DFT results

Compound, Space group, Functional, Result
monoclinic TaTiSe4, "P2/m, no. 10", r2SCAN+rVV10, elastic stiffness C44 14.8 GPa; elastic stiffness C55 14.4 GPa; elastic stiffness C66 55.1 GPa; elastic stiffness C15 -4.7 GPa; elastic stiffness C25 5.0 GPa; elastic stiffness C35 -0.1 GPa
cubic Fr2LiIrC6N6, "Fm-3m, no. 225", DFT-r2SCAN, elastic stiffness C11 49.9 GPa; elastic stiffness C12 16.7 GPa; elastic stiffness C44 3.7 GPa